First-principles data

1. low-density a-InGaZnO4 (ρ = 4.75 g/cm³), O atom (bonded to 2 In, 1 Ga and 1 Zn; 3.06 Å from the defect) at an O vacancy holding one H (charge +1; as H on metal; the missing O was bonded to 3 In; nearest metals In at 2.2 Å, In at 2.2 Å, In at 3.0 Å, Zn at 3.2 Å and In at 3.7 Å): r²SCAN (remark: such values missed their lab check; a learned potential made the glass) quadrupole coupling C_Q of ¹⁷O -3.19 MHz, field-gradient asymmetry η 0.70